Simulation summary

At the DFT-r2SCAN level, triclinic ordered Nb₀.₅Ta₀.₅VSe₄ (P1̄, no. 2) shows a density of states within about 0.4 eV of the Fermi level of 0.422 states/eV per atom, a spin polarisation near the Fermi level of 80.90 %, a largest spin moment on one atom of 1.860 μB and an energy of mixing from NbV3Se8 and NbTa3Se8 in the C2/m structure of -19.58 meV/atom. At the HSE06@PBE level, In2GaAlO6 (P-6m2) shows a calculated widest gap near the Fermi level of 3.169 eV and a calculated gap between filled and empty levels of 3.169 eV.